Sb$_{2}$SeTe$_{2}$ [P1, No. 1], substitutional bromine on the tellurium site (site 2 of 4), 1/12 substitution | PET-MAD-S 1.6 (machine-learned potential) (remark: doubtful: it includes the strain energy of another functional's geometry) | substitution energy -0.50 eV
Ge3Si3N8 [Cc], Al substituting for Ge (site 1 of 3), 1 in 6 | r2SCAN (remark: doubtful: it includes the strain energy of another functional's geometry) | substitution energy -1.17 eV
MgZnGeO$_{4}$ [Imma, No. 74], substitutional gold on the zinc site, 1/4 substitution | PBE | substitution energy 4.65 eV
B1 SrSe, substitutional chlorine on the selenium site, 1/16 substitution | r2SCAN | substitution energy 0.80 eV
SiGe$_{5}$C$_{6}$ [P31m, No. 157], substitutional phosphorus on the carbon site (site 2 of 3), 1/18 substitution | LDA (remark: doubtful: it includes the strain energy of another functional's geometry) | substitution energy 2.09 eV
Mg [Fm-3m], Ga substituting for Mg, 1 in 27 | rSCAN | substitution energy -0.28 eV
willemite-II Si$_{3}$N$_{4}$ [I$\bar{4}$3d, No. 220], substitutional selenium on the nitrogen site, 1/16 substitution | PBE+D3 (remark: doubtful: it includes the strain energy of another functional's geometry) | substitution energy 6.59 eV
SrNb3O6 [R3m], Y substituting for Sr, 1 in 7 | PET-OMAD-S (machine-learned potential) | substitution energy -0.38 eV
MoSSe [P$\bar{3}$m1, No. 164], substitutional rhenium on the molybdenum site, biaxially strained by -3% in the ordered crystal's own (0001) plane, 1 out of 8 | PET-OMat-S+D3(BJ) (machine-learned potential) | substitution energy 1.12 eV
moissanite-6H (SiC), substitutional phosphorus on the silicon site (site 1 of 3), 1/24 substitution | PET-OMat-S (machine-learned potential) | substitution energy 0.80 eV
AlCl3, Si at the Al position in a sheet, substitution level 1/8 | PBE | substitution energy 3.46 eV
ordered MoS$_{0.5}$Se$_{0.5}$Te [P3m1, No. 156], substitutional tantalum on the molybdenum site (next to 3 S and 3 Te), 1/8 substitution | MACE-MPA-0 (machine-learned potential) (remark: doubtful: it includes the strain energy of another functional's geometry) | substitution energy -0.18 eV
HfZrTiN$_{3}$ [P3m1, No. 156], substitutional vanadium on the hafnium site, 1/4 substitution | PET-OMat-S (machine-learned potential) | substitution energy 1.73 eV
MoP [P3m1, No. 156], substitutional bismuth on the phosphorus site, 1/18 substitution | PBE | substitution energy 4.47 eV
Cs2Nb2I3Br3 [Amm2], Se substituting for I (5-fold site), 1 in 9 | MACE-MPA-0+D3(BJ) (machine-learned potential) | substitution energy -0.28 eV
Ga$_{3}$PAs$_{2}$ [P3m1, No. 156], substitutional carbon on the phosphorus site, 1/4 substitution | PBEsol | substitution energy 2.76 eV
Cs2BaHfS4 [P-3m1], K substituting for Ba, 1 in 4 | SevenNet-l3i5 (machine-learned potential) | substitution energy 2.94 eV
In2Al3P4As [Cm], Hf substituting for In, 1 in 6 | MACE-MPA-0 (machine-learned potential) | substitution energy -0.16 eV
ordered Si$_{0.5}$Ge$_{0.5}$ [R$\bar{3}$m, No. 166], substitutional arsenic on the germanium site, biaxially strained by -1% in the (0001) plane ({111} in cubic notation), substituted fraction 1/14 | PBEsol | substitution energy 0.42 eV
Mo2SSe3 [P3m1], Sb substituting for Mo (next to 6 Se), 1 in 8 | PBE+D3(BJ) | substitution energy 4.93 eV
LiNbO3-type TiFeO$_{3}$, substitutional nickel on the iron site, 1/8 substitution | PBE | substitution energy 0.60 eV
LiOH [P4/nmm, No. 129], substitutional manganese on the lithium site, biaxial ε$_{∥}$ = -1% on (001), doping level 1/8 | PBE (remark: doubtful: it includes the strain energy of another functional's geometry) | substitution energy 3.83 eV
Ti$_{3}$CN$_{2}$ [P$\bar{3}$m1, No. 164], substitutional oxygen on the nitrogen site, 1/8 substitution | MACE-MPA-0 (machine-learned potential) | substitution energy -1.84 eV
ordered YTa$_{0.5}$Nb$_{0.5}$O$_{4}$ [C2, No. 5], substitutional zirconium on the yttrium site (site 2 of 2), 1/4 substitution | r2SCAN (remark: doubtful: it includes the strain energy of another functional's geometry) | substitution energy 1.98 eV